First-principles data

At the r2SCAN+rVV10 level, a (001) slab of ordered Hg₀.₇₅Zn₀.₂₅Se (I-42m) shows a surface energy σ of 0.29 J/m².
At the r²SCAN level, a (20-21) slab of Nb₂CP MAX phase shows a surface energy σ of 2.06 J/m².
According to r²SCAN, a (51-2) slab of ZnCr₅Se₈ (C2/m) has a surface energy σ of 0.48 J/m².
At the r²SCAN level, a (100) slab of K₂HgSnTe₄ (I-42m) shows a surface energy σ of 0.20 J/m².